* Yb₂NbAsO₈ (space group No. 119): r2SCAN0 (remark: doubtful: it includes the strain energy of another functional's geometry) mixing energy relative to YbNbO₄ and YbAsO₄ in the I41/amd structure 3.408 meV per atom